rev-vdW-DF2//r2SCAN+rVV10 gives the reaction Cl* + H* → HCl (ligand's removal by adsorbed hydrogen; following HCl → Cl* + H*) on bare Rh(111) (0.99 nm² cell) (remark: not checked against measurements; its electronic state is in doubt; r2SCAN+rVV10's magnetism here may be an artefact) an activation barrier of 1.50 eV, a reverse barrier (from an intermediate) of 0.04 eV and an overall barrier (largest rise from any state to a later one, desorption included) of 1.82 eV.
rev-vdW-DF2//r2SCAN+rVV10 predicts that the reaction SiCl2(g) + H* → SiHCl2* (insertion in a surface bond) at a surface Si atom at a step's edge on H-covered 4H-SiC(000-1) with bilayer steps (2.62 nm² cell) (remark: not checked against measurements) has an activation barrier (from the adsorbed state) of 1.01 eV, a transition-state energy (relative to the separated reactants) of 0.31 eV and a reverse barrier of 1.74 eV.
HSE06-D3(BJ)//r2SCAN+rVV10 with a CCSD(T) cluster correction predicts that the etch step (*O)3SiCl + HF(g) → (*O)2SiClF + *OH (HF breaking the Si-O back bond) on (101)-oriented α-cristobalite SiO2 with 4.9 single surface silanol groups per square nanometer (cell area 1.63 nm²) (remark: r2SCAN+rVV10 missed its lab check on barriers) has an activation barrier (from the adsorbed state) of 1.77 eV, a transition-state energy (relative to the separated reactants) of 1.18 eV and a reverse barrier of 0.48 eV.
r2SCAN+rVV10 gives the etch step (*Ge)3GeCl + Cl(g) → (*Ge)2GeCl2 + *Ge• (Cl• breaking the Ge-Ge back bond) on Ge(111), with one Cl on each top Ge atom (1.25 nm² cell) (remark: this method missed its lab check on barriers; a barrierless path may exist; a lower path may exist; its electronic state is in doubt; semilocal DFT tends to lower or remove radicals' barriers; the saddle may be that of another motion) an activation barrier (from an intermediate) of 0.96 eV, a reverse barrier (from an intermediate) of 0.76 eV and an overall barrier (largest rise from any state to a later one) of 0.96 eV.